Calculations on YbPd2Pt [No. 123] (under biaxial strain of -0.8% in the (001) plane) with DFT-r2SCAN (remark: doubtful) yield an avg. Fermi velocity vF of 0.711 10⁵ m/s.

With DFT-HSE06, we obtain for Nb3Si2 [P4/mbm] a N(E) within ~0.2 eV of EF of 0.536 states/eV per atom, a GH of 125.5 GPa, a Young's modulus E in the Hill approximation of 314.3 GPa, a stiffness matrix element C11 of 369.1 GPa, a stiffness matrix element C12 of 163.6 GPa and a stiffness matrix element C13 of 128.1 GPa.

With DD-r²SCANH, we obtain for BaRhO6I [No. 149] a calculated band-gap energy of 4.37 eV.

Calculations on HfZr3O8 [No. 1] (under biaxial strain of -0.75% in the (001) plane) with DFT-r2SCAN yield a calculated min. direct gap of 4.604 eV.

With DFT-PBEsol, we obtain for PbSn4S2Te3 [I4/mmm] an atomic volume of 28.8 Å^3/atom.

With PBEsol+DMFT, we obtain for CrBi4Te7 [No. 12] (under biaxial strain of -0.8% in the (010) plane) a maximum long-time d-shell magnetic moment in the paramagnetic phase of 4.001 Bohr magnetons and an instantaneous d-shell moment (maximum over sites) of 4.124 Bohr magnetons.

Calculations on Cu2Ni3Sn2 [C2/m] (-1.5% biaxial strain in the (001) plane) with PET-OMat-S (machine-learned potential) yield a strain-induced change in total energy of 3.005 meV atom⁻¹ and a mean in-plane normal stress in the tension-positive convention of -2.011 GPa.

Calculations on Ag7Ni [No. 12] with DFT-r2SCAN yield an E_form of 0.10 eV/atom.